Computed values

formula; symmetry; method; result
Bi15SbO24; P1; HSE06 with spin-orbit coupling; "HSE06 spin-splitting energy ΔE at the CBM 5 meV; HSE06 k-linear spin-splitting coefficient at the CBM 0.16 eV Å; Rashba character of the spin texture around the conduction band minimum in HSE06 10 %; uniaxial spin fraction at the CB edge (HSE06) 62 %; overall single-axis fraction of the CBM spin texture (HSE06) 62 %; ΔE_valley (VBM, HSE06) 0.000 meV"
Ag2HgSnSe2S2; C2; HSE06 with spin-orbit coupling; "HSE06 spin-splitting energy ΔE at the CBM 1 meV; HSE06 k-linear spin-splitting coefficient at the CBM 0.18 eV Å; Rashba character of the spin texture around the conduction band minimum in HSE06 96 %; uniaxial spin fraction at the CB edge (HSE06) 68 %; overall single-axis fraction of the CBM spin texture (HSE06) 68 %; ΔE_valley (VBM, HSE06) 0.000 meV"
Ag2CdSiS4; I-42m; HSE06 with spin-orbit coupling; "HSE06 spin-splitting energy ΔE at the CBM 0.000 meV; HSE06 k-linear spin-splitting coefficient at the CBM 0.03 eV Å; Rashba character of the spin texture around the conduction band minimum in HSE06 0.00 %; ΔE_valley (VBM, HSE06) 0.000 meV; Eg^dir − Eg (HSE06+SOC) 0.15 eV"